DFT results

rSCAN gives a sheet of Ge2MoCrTe6 (+2% uniaxial strain in its plane, at right angles to a shortest lattice vector) a magnetic moment of 0.60 μB per atom.
PBE+D3(BJ) gives CdCl2-type NiCl2 [R-3m] (at 1.5 GPa) a magnetic moment of 0.67 μB per atom.
LDA predicts that Ni3Zn [Pm-3m, #221] (at the lattice parameters of Ni3Si) has a magnetic moment of 0.30 μB per atom.
PBE+U predicts that La2Ag2Mn3O10 [I4/mmm, #139] has a magnetic moment of 0.53 μB per atom.
PBEsol gives Nd2ZnVO6 [P4/mmm, #123] a magnetic moment of 0.69 μB per atom.
PW91 predicts that L12 Pt3Fe [Pm-3m, #221] has a magnetic moment of 1.08 μB per atom. As measured, Pt3Fe (disordered fcc, Fm-3m) has a saturation moment per atom of 1 μB (disordered by cold working, low temperature).
LDA gives MnS [Fm-3m, #225] (pressure: 2 GPa) a magnetic moment of 1.95 μB per atom.
PBE+U gives LiAlMnO4 [Pnma, #62] a magnetic moment of 0.43 μB per atom.
LDA predicts that a sheet of Re3Se5S has a magnetic moment of 0.00 μB per atom.
PBE gives MnFeCo2 [P2/m] a magnetic moment of 2.16 μB per atom.
PBE gives TiNbRuCo [P4mm, #99] a magnetic moment of 0.39 μB per atom.
PBE gives CuZnO2 [P3m1, #156] a magnetic moment of 0.16 μB per atom.
PBE predicts that Ru2CoNi [Pmmm, #47] has a magnetic moment of 0.37 μB per atom.
LDA gives TiVFe2 [P4/mmm, #123] (ε_biax = +2% in the (001) plane) a magnetic moment of 0.13 μB per atom.
PBEsol gives CoAl [R-3m, #166] (ε_biax = +2% in the (0001) plane) a magnetic moment of 0.31 μB per atom.
LDA predicts that LiMoP2O8 [P21/c, #14] has a magnetic moment of 0.08 μB per atom.
r²SCAN predicts that CaV2F10 [C2, #5] has a magnetic moment of 0.00 μB per atom.
AM05 predicts that Ca3BiVO7 [I4mm, #107] has a magnetic moment of 0.05 μB per atom.
HSE06 predicts that WReTe4 [P-6m2] (at 0.5 GPa) has a magnetic moment of 0.17 μB per atom.
r²SCAN gives TiFeO2F2 [C2/c, #15] a magnetic moment of 0.00 μB per atom.
PBE gives RuCo5Ni [Cm, #8] (+2.4% strain along the [010] axis, no transverse cell relaxation) a magnetic moment of 1.28 μB per atom.
HSE06 gives a free-standing 2D crystal of VCrF6 a magnetic moment of 0.62 μB per atom.
r²SCAN predicts that MgNi2Zn [Fm-3m] (on the lattice of MgNi2Sn) has a magnetic moment of 0.11 μB per atom.
r²SCAN predicts that Co2Si [Fm-3m, #225] (AFM, alternating (111) planes) has a magnetic moment of 0.00 μB per atom.